Simulation summary

Formula  Space group  Case  Functional  Result
monoclinic TiZnTe4  No. 10  neutral Te monovacancy (4-fold site), 24 atoms per supercell  r2SCAN meta-GGA  N(E) within ~0.4 eV of EF 0.425 states/eV per atom
cubic ordered Ba0.75Sr0.25  No. 225  -  DFT (PBE)  N(E) within ~0.4 eV of EF 1.514 states/eV per atom; shear modulus (VRH average) 5.53 GPa; modulus of elasticity (Hill average) 13.87 GPa; mixing energy relative to Sr and Ba in the Im-3m structure 3.609 meV per atom; VRH Poisson's ratio 0.254
trigonal ordered Sn0.125Ge0.625Si0.25  No. 156  -  optB86b-vdW  N(E) within ~0.4 eV of EF 0.093 states/eV per atom
hexagonal SrGa2  No. 191  -  DFT (PBE)  N(E) within ~0.4 eV of EF 0.426 states/eV per atom